Formula	System	Functional	Remark	E<sub>b</sub> (>0 bound) vs. interstitial F at 9.4 Å in Si<sub>0.75</sub>Ge<sub>0.25</sub>, E<sub>F</sub> = E<sub>VBM</sub>(Si<sub>0.75</sub>Ge<sub>0.25</sub>) [eV]	Dissociation energy to interstitial F 9.4 Å inside the Si<sub>0.75</sub>Ge<sub>0.25</sub>, Fermi level at the middle of the Si<sub>0.75</sub>Ge<sub>0.25</sub> band gap [eV]	Dissociation energy to interstitial F 9.4 Å inside the Si<sub>0.75</sub>Ge<sub>0.25</sub>, Fermi level at the bottom of the Si<sub>0.75</sub>Ge<sub>0.25</sub> conduction band [eV]
Si dangling bond (backed by two Si and one Ge) with added F near the interface of nitrided SiO2 on Si0.75Ge0.25(110) strained to Si	depth in Si<sub>0.75</sub>Ge<sub>0.25</sub> = 1.0 Å, relative to interface 2	DFT-HSE06	one site in one model; the site was built around H, so may be tight; a lower structure may be missing; not checked against measurements	2.73	3.18	2.62